Calculated properties

InGaP<sub>2</sub>(110)/Hf<sub>5</sub>Ge<sub>3</sub> interface
functional: r²SCAN with HSE06 band edges
remark: this method failed its lab check
n-type barrier height: 0.85 eV
p-type barrier height: 0.89 eV

PtSSe/HfS<sub>2</sub> vdW heterojunction
functional: HSE06 with r²SCAN's spin-orbit shift
calculated band gap of the bottom layer: 2.007 eV
calculated band gap of the top layer: 2.111 eV

In<sub>0.6875</sub>Ga<sub>0.3125</sub>As<sub>0.6875</sub>Sb<sub>0.3125</sub>/CdSe heterojunction grown on InAs(110)
functional: HSE06 + SOC
remark: this method failed a lab check: barrier for electrons
conduction-band offset (second layer minus the first layer): 0.110 eV

LaRh<sub>2</sub>(111) [Fd-3m]/LaMg<sub>2</sub>(111) [Fd-3m]
functional: r²SCAN+rVV10
work of separation: 2.70 J/m2
shortest distance across the interface: 2.46 Å
Φ(film) − Φ(substrate): -0.05 eV